Simulation summary

(-111)-oriented monoclinic HfO2 with a hydroxylated surface holding 2.3 terminal OH, 2.3 bridged OH and 2.3 H2O per square nanometre, Ru atom (bonded to 4 O, and to 2 O of the surface) of intact adsorbed RuO4, θ = 0.76 nm⁻²; PBEsol ΔSCF on r²SCAN+rVV10 geometries (remark: not checked against measurements; a bond of the surface opens; less sure, as electrons probably drifted into a level that the hole pulls down; less sure for a transition metal in a compound); ΔE_B(Ru 3d5/2) relative to Ru bound to 4 O in RuO4(g) -3.51 eV